First-principles data

[GGA-PBE] SrSi (strontium monosilicide) (Cmcm): density of electronic states g(E) within roughly 0.2 eV on either side of the Fermi level = 0.369 states/eV per atom
[GGA-PBEsol] TaMo2CrN4 (P-6m2), neutral tantalum-site vacancy (V(Ta)), supercell size: 32 atoms (remark: doubtful: the average over energy may be far from the value at the Fermi level itself, and can even change the other way): density of electronic states g(E) within roughly 0.4 eV on either side of the Fermi level = 0.549 states/eV per atom
[PET-OMat-S+D3(BJ) (machine-learned potential)] ZrGeTe4 (Cmc21), isolated sheet, 1 monolayer: cleaving energy = 0.53 J/m2
[GGA-PBE] Mg3AsSb (Pmm2), neutral Mg interstitial, 30-atom cell, from the pure elements: E_form = 0.65 eV